Computed values

CH2OH adsorbed on Mo(321) / rev-vdW-DF2 / shortest bond from adsorbate C to surface Mo 2.35 Å / shortest bond from adsorbate O to surface Mo 2.18 Å / longest C-H bond length within the adsorbate 1.11 Å / C-O bond length within the adsorbate 1.48 Å / O-H bond length within the adsorbate 0.99 Å
a-Si3N4 with 4.3 NH2/nm² and 4.3 NH/nm², reaction Mo(CO)6 → Mo(CO)5* + CO at a full inhibitor layer of hexafluoroacetylacetone (enol) (bound by Hhfac + NH2* → C5HO2F6* + NH3; 1.7 per nm²), less one molecule per cell,, 1.16 nm² cell / HSE06-D3(BJ)//r2SCAN+rVV10 (remark: not checked against measurements; its edge-sharing tetrahedra may be unusually reactive; one patch of a glass that a learned potential made; the slab has a lower form) / transition-state energy (relative to the separated reactants) 0.82 eV / activation barrier (from the adsorbed state) 1.55 eV / shift of the transition-state energy by the inhibitor (inhibited less uninhibited surface, each at its best site) 0.33 eV / reaction energy (from the separated reactants to the adsorbed products) 0.09 eV / reaction energy (from the separated reactants to the separated products) 0.26 eV
indium zinc oxide (amorphous, 1 In per 3 Zn), O atom (bonded to 1 In and 4 Zn; 2.99 Å from the defect) at an O vacancy (charge 0; the missing O was bonded to 1 In and 3 Zn; nearest metals Zn at 1.7 Å, Zn at 1.9 Å, In at 2.2 Å, Zn at 2.4 Å and Zn at 3.1 Å) / HSE06 on r2SCAN geometries (remark: such values missed their lab check; a learned potential made the glass; it may ionize in a larger cell) / quadrupole coupling C_Q of ¹⁷O 1.49 MHz
2×1-reconstructed Si(001) with all other surface sites terminated by Cl, reaction C2H4(g) → C2H4* (addition to dangling bonds; one C atom bonds to each site) at the two atoms of one dimer (bare Si and bare Si), 2.36 nm² cell / rev-vdW-DF2//r2SCAN+rVV10 (remark: not checked against measurements) / adsorption energy before reaction (negative if bound) -0.96 eV / reaction energy (from the separated reactants to the product) -2.39 eV
Ru(C2H5)(CO)* dissociation into Ru(C2H5)* and CO* on Ru(10-11) / r2SCAN+rVV10//rev-vdW-DF2 (remark: this method puts whole depositions too far uphill) / reaction energy (each species adsorbed separately) -0.21 eV
methylated amorphous SiO2 (a model of SiOCH), with 2.8 Si-CH3 and 1.4 OH per nm², reaction CH3O3S* + H* → MeSO3H at a full inhibitor layer of methanesulfonic acid (bound by MeSO3H + OH* → CH3SO3* + H2O; 0.7 per nm²), 1.45 nm² cell / rev-vdW-DF2//r2SCAN+rVV10 (remark: r2SCAN+rVV10 missed its lab check on layers' densities and losses; a lower path may exist; one patch of a glass that a learned potential made; the products lie above the transition state; the saddle may be that of another motion; the slab may have a lower form) / activation barrier 1.00 eV
Si substituting for C close to the interface of SiO2 with the polar 4H-SiC surfaces, 3.0 Å into the 4H-SiC from interface 2, the C face, (000-1), of 4H-SiC against SiO2, at a site bonded to 4 Si / HISS (remark: one site in one model; shallow levels aren't counted; includes a wider rearrangement of the stack) / stable charge with the Fermi level at the VBM of 4H-SiC 2 e / stable charge with the Fermi level at the CBM of 4H-SiC -2 e
SiBr2Cl2* dissociation into SiBrCl2* and Br* on the Si-terminated C49-TiSi2(021) surface (a < c < b) / RPBE//rev-vdW-DF2 (remark: the saddle is mainly another motion than the bond's breaking) / energy of the transition state relative to the gas-phase reactant 1.16 eV